Q: What does HSE06 ΔSCF on r²SCAN geometries give for the (V_Ti–H_i) defect complex in rutile (TiO2) (charge -3, atom: O with 1 H at 0.98 Å and 2 Ti at 1.97 to 2.01 Å, 1.0 Å from the defect) (remark: such values missed their lab check)?
A: The core-level O 1s binding-energy shift (relative to the perfect crystal) is 1.06 eV.

Q: What does r²SCAN ΔSCF on r²SCAN+rVV10 geometries give for an O atom (in C2H4O; bonded to C, and to Si of the surface) of reacted MeCHO (inserted into a surface Si-O bond) on a-SiO2 (4.1 F/nm²) (surface concentration Γ = 0.69 nm⁻²) (remark: not checked against measurements; one small patch, and a learned potential made the glass; the surface is metastable, as it has a lower form; other products may be lower)?
A: The core-level O 1s binding-energy shift (relative to O bonded to C in gaseous MeCHO) is 0.01 eV, the initial-state part of the O 1s shift (relative to O bonded to C in gaseous MeCHO) is 1.25 eV and the final-state (screening) part of the O 1s shift (relative to O bonded to C in gaseous MeCHO) is -1.24 eV.

Task: estimate the PBEsol ΔSCF on r²SCAN geometries result for the (H_i–O_i) defect complex in diamond cubic Si (charge -1, atom: O with 2 Si at 1.60 to 1.68 Å, part of the defect) (remark: such values missed their lab check; one k-point can split like atoms by about 0.3 eV).
Answer: core-level O 1s binding-energy shift (relative to interstitial O at charge 0) -0.90 eV

Task: estimate the LAK ΔSCF on r²SCAN geometries result for an O atom (neighbours Ga at 1.89 Å (which has 4 O), Zn at 1.91 Å (4 O), In at 2.13 Å (5 O); 2.3 Å from the defect) at an O vacancy (charge +2; the missing O was bonded to 1 In, 1 Ga and 1 Zn; nearest metals In at 2.3 Å, Zn at 2.5 Å, Ga at 2.7 Å, In at 3.4 Å and In at 3.5 Å) in amorphous InGaZnO_x (In/Ga/Zn molar ratio 1/1/4) (remark: not checked against measurements; a learned potential made the glass; without the cell's charged background, about 0.2 eV higher per unit of positive charge).
Answer: core-level O 1s binding-energy shift (relative to its element's mean in the defect-free film) 0.16 eV

Q: What does r²SCAN ΔSCF on HSE06 geometries give for an O atom (bonded to 3 Al at 1.78 to 1.79 Å; 2.5 Å from the defect's centre; 5.7 Å into the amorphous Al2O3 from the interface) at an O vacancy (charge +2; 4.5 Å into the amorphous Al2O3 from the interface) in a stack of cation-terminated In0.5Ga0.5As(001) capped with Al2O3 (remark: atoms' shifts narrowly missed their lab check; one small model of the interface; the alloy is an ordered stand-in)?
A: The core-level O 1s binding-energy shift (relative to the same atom without the defect) is 1.72 eV.

Task: estimate the LAK ΔSCF on r²SCAN geometries result for an O atom (neighbours Ga at 1.91 Å (which has 4 O), Zn at 1.94 Å (3 O), Zn at 2.02 Å (3 O), Zn at 2.21 Å (6 O); 3.03 Å from the defect) at an O vacancy (charge 0; the missing O was bonded to 1 In, 1 Ga and 2 Zn; nearest metals Ga at 1.5 Å, In at 1.9 Å, Zn at 2.2 Å, Zn at 2.5 Å and In at 3.5 Å) in amorphous InGaZnO4 (cooled at 270 K/ps) (remark: not checked against measurements; a learned potential made the glass).
Answer: core-level O 1s binding-energy shift (relative to its element's mean in the defect-free film) 0.52 eV

Task: estimate the RPBE ΔSCF on r²SCAN+rVV10 geometries result for an O atom (bonded to 3 Ru of the surface) of reacted N2O (split into N2 (on Ru) and O (on Ru)) on clean Ru(0001) surface (surface concentration Γ = 0.99 nm⁻²) (remark: not checked against measurements; other products may be lower).
Answer: core-level O 1s binding-energy shift (relative to O bonded to N in gaseous N2O, after adding the adsorbate-free surface's work function) -6.33 eV

Q: What does r²SCAN ΔSCF give for an O atom (neighbours Ga at 1.93 Å (which has 5 O), In at 2.18 Å (6 O), In at 2.19 Å (7 O), In at 2.36 Å (6 O); 2.48 Å from the defect) at interstitial H (charge -1; as H on metal; nearest metals Ga at 1.7 Å, In at 2.0 Å, Ga at 2.7 Å, In at 3.3 Å and In at 3.3 Å) in amorphous In-Ga-O with In:Ga = 1:1 (remark: not checked against measurements; a learned potential made the glass; usually not the lowest form at this charge; without the cell's charged background, about 0.2 eV higher per unit of positive charge)?
A: The core-level O 1s binding-energy shift (relative to its element's mean in the defect-free film) is -0.78 eV.

Q: What does r²SCAN ΔSCF give for an O atom (of a hydroxyl; neighbours Ga at 1.95 Å (which has 5 O), Ga at 1.96 Å (5 O); H at 0.975 Å; 0.98 Å from the defect) at interstitial H (charge +1; as a hydroxyl; nearest metals Ga at 2.3 Å, Ga at 2.4 Å, Ga at 2.5 Å, Ga at 2.7 Å and Ga at 3.1 Å) in amorphous Ga2O3 (remark: a learned potential made the glass; without the cell's charged background, about 0.2 eV higher per unit of positive charge)?
A: The core-level O 1s binding-energy shift (relative to its element's mean in the defect-free film) is 1.14 eV.

Q: What does PBEsol ΔSCF on HSE06+D3(BJ) geometries give for an O atom (bonded to 1 H at 0.96 Å and 1 Al at 1.76 Å with an angle of 114°; 1.1 Å into the amorphous Al2O3 from the interface) in a stack of single-layer WSe2 with an amorphous Al2O3 overlayer (remark: atoms' shifts narrowly missed their lab check; one small model of the interface)?
A: The core-level O 1s binding-energy shift (relative to the mean line inside the amorphous Al2O3) is -0.27 eV, the initial-state part of the O 1s shift (relative to the mean line inside the amorphous Al2O3) is -0.37 eV and the final-state (screening) part of the O 1s shift (relative to the mean line inside the amorphous Al2O3) is 0.10 eV.

Task: estimate the r²SCAN ΔSCF on r²SCAN+rVV10 geometries result for an O atom (bonded to 2 O, and to Ir of the surface) of intact adsorbed O3 on clean Ir(111) surface (surface concentration Γ = 0.98 nm⁻²) (remark: not checked against measurements; at best metastable, as a reacted form is lower).
Answer: core-level O 1s binding-energy shift (relative to O bonded to 2 O in gaseous O3, after adding the adsorbate-free surface's work function) -8.96 eV, initial-state part of the O 1s shift (relative to O bonded to 2 O in gaseous O3, after adding the adsorbate-free surface's work function) -3.49 eV and final-state (screening) part of the O 1s shift (relative to O bonded to 2 O in gaseous O3, after adding the adsorbate-free surface's work function) -5.47 eV

Task: estimate the r²SCAN ΔSCF on r²SCAN+rVV10 geometries result for an O atom (in C5H13O2Si; bonded to C and Si; one of 2 alike) of the adsorbed product of the step N-H* + Si(nPr)(OMe)3 → N-Si(nPr)(OMe)2* + MeOH on β-Si3N4(0001) surface with 6.0 NH2 and 6.0 NH groups per nm² (surface concentration Γ = 0.67 nm⁻²) (remark: not checked against measurements; the product may have lower forms).
Answer: core-level O 1s binding-energy shift (relative to O bonded to C and Si in gaseous Si(nPr)(OMe)3) -1.48 eV, initial-state part of the O 1s shift (relative to O bonded to C and Si in gaseous Si(nPr)(OMe)3) -0.48 eV and final-state (screening) part of the O 1s shift (relative to O bonded to C and Si in gaseous Si(nPr)(OMe)3) -1.00 eV

Task: estimate the LAK ΔSCF on r²SCAN geometries result for the O atom (of those within 4 Å) whose 1s level changes most at interstitial H (charge -1) in amorphous In-Zn oxide (In:Zn = 1:3) (remark: not checked against measurements; a learned potential made the glass; without the cell's charged background, about 0.2 eV higher per unit of positive charge; some sites include a lasting rearrangement of the glass; most sites probably have a lower form).
Answer: core-level O 1s binding-energy shift (relative to its element's mean in the defect-free film, mean over 16 sites) -0.33 eV, core-level O 1s binding-energy shift (relative to its element's mean in the defect-free film, lowest of 16 sites) -0.92 eV, core-level O 1s binding-energy shift (relative to its element's mean in the defect-free film, highest of 16 sites) 0.59 eV, core-level O 1s binding-energy shift (relative to its element's mean in the defect-free film, mean over the 5 sites where it's bonded to 2 In and 2 Zn) -0.33 eV and core-level O 1s binding-energy shift (relative to its element's mean in the defect-free film, mean over the 8 sites where it's bonded to 1 In and 3 Zn) -0.21 eV

Task: estimate the r²SCAN ΔSCF result for an O atom (neighbours Ga at 2.03 Å (which has 5 O), Zn at 2.07 Å (4 O), In at 2.13 Å (6 O), In at 2.25 Å (5 O); 2.52 Å from the defect) at an O vacancy holding two H (charge 0; as two H on metals; the missing O was bonded to 2 In and 1 Ga; nearest metals Ga at 1.8 Å, In at 2.1 Å, Zn at 3.0 Å, In at 3.2 Å and Zn at 3.4 Å) in amorphous InGaZnO_x (In/Ga/Zn molar ratio 5/1/6) (remark: not checked against measurements; a learned potential made the glass; includes a lasting rearrangement of the glass).
Answer: core-level O 1s binding-energy shift (relative to its element's mean in the defect-free film) -0.47 eV

Task: estimate the HSE06 ΔSCF on r²SCAN geometries result for an O atom (neighbours In at 2.03 Å (which has 5 O), In at 2.05 Å (6 O), In at 2.08 Å (6 O)) in amorphous InGaZnO_x (In/Ga/Zn molar ratio 3/1/2) (pristine structure from quench run 3) (remark: not checked against measurements; a learned potential made the glass).
Answer: core-level O 1s binding-energy shift (relative to its element's mean in the defect-free film) -0.18 eV

Q: What does LAK ΔSCF on r²SCAN geometries give for an O atom (of a hydroxyl; neighbours In at 2.08 Å (which has 6 O), In at 2.18 Å (5 O); H at 0.995 Å; 1.0 Å from the defect) at interstitial H (charge -1; as a hydroxyl; nearest metals In at 2.5 Å, Ga at 2.5 Å, In at 2.6 Å, In at 2.6 Å and In at 2.9 Å) in amorphous In-Ga-O with In:Ga = 2:1 (remark: a learned potential made the glass; it may ionize in a larger cell; metals trap two of the electrons, and in HSE06 such forms are almost never as stable as charge +1; includes a lasting rearrangement of the glass; without the cell's charged background, about 0.2 eV higher per unit of positive charge)?
A: The core-level O 1s binding-energy shift (relative to its element's mean in the defect-free film) is 0.50 eV.